First-principles data

## Ge2 Pb2 S1 Se2 Te1 (#6)
GGA-PBE results
remark: doubtful: it includes the strain energy of another functional's geometry
formation energy per atom: -0.3 eV per atom